Computed values

- the gas-phase ion-pair formation e⁻ + Mo(NtBu)2(OH)2 → Mo(NtBu)(OH)2⁻ + NtBu⁺ (rearranged) + e⁻: PBE0-D3(BJ)//ωB97X-D3(BJ) (remark: not checked against measurements) thermochemical threshold energy at 0 K 9.61 eV
- MoOBr⁻ formation by electron attachment to gas-phase MoO₂Br with loss of a neutral oxygen atom: r2SCAN-D4//ωB97X-D3(BJ) (remark: not checked against measurements; a ground state's spin is unsure) thermochemical threshold energy at 0 K 5.17 eV
- the gas-phase dissociative ionization e⁻ + GeCl3(dmp) → GeCl2(dmp)⁺ + Cl + 2 e⁻, dmp: 3-dimethylaminopropyl: B2GP-PLYP-D3(BJ)//ωB97X-D3(BJ) (remark: not checked against measurements) thermochemical threshold energy at 0 K 8.98 eV
- gas-phase dissociative ionization e⁻ + Rh(MeCp) → Rh + MeCp⁺ + 2 e⁻: B2GP-PLYP-D3(BJ)//ωB97X-D3(BJ) (remark: not checked against measurements; a ground state's spin is unsure; an atom's spin-orbit lowering may be too small) thermochemical threshold energy at 0 K 11.03 eV